At the r2SCAN+rVV10 level, the reaction Mg-O-H* + GaMe3 → Mg-O-GaMe2* + CH4 (next cycle's ligand exchange; following O-H* + MgCp2 → O-Mg(C5H5)* + CpH and then O-Mg(C5H5)* + H2O → O-Mg(OH)* + CpH; the grafted Mg is bonded to two O and one OH of the surface) on hydroxylated α-cristobalite SiO2(101) (single silanols, 4.9 OH/nm²) (simulation box cross-sectional area: 1.63 nm2) (remark: not checked against measurements; the starting surface has a lower form) shows an adsorption energy before reaction (negative if bound) of -1.31 eV, a reaction energy (from the separated reactants to the separated products) of -1.24 eV, a reaction energy (from the separated reactants to the adsorbed products, before desorption) of -1.35 eV and a desorption energy of the gaseous product of 0.11 eV.
At the HSE06-D3(BJ)//r2SCAN+rVV10 with a ωB97M-V cluster correction level, the etch step (*Si)3SiBr + H2O(g) → (*Si)2SiBr(OH) + *SiH (H2O breaking the Si-Si back bond) on Br-terminated Si(111) (one Br per surface Si atom) (simulation box with 1.15 nm² in-plane area) (remark: not checked against measurements) shows an adsorption energy before reaction (negative if bound) of -0.14 eV.